DFT results

Calculations on Ru(acac)2 on Ru(0001) with 15.7 preadsorbed Si atoms per nm² (1.59 nm² cell, acac: acetylacetonate) with rev-vdW-DF2 (remark: this method missed its lab check on clean surfaces; the search may have missed a lower arrangement of the layer) yield a formation energy (against Ru(s), CH4(g), H2O(g) and H2(g)) of 8.42 eV.